compound; symmetry; method; computed band gap [eV]
Ru2Co2NiSi10; R3m; DFT-PBE; 0.0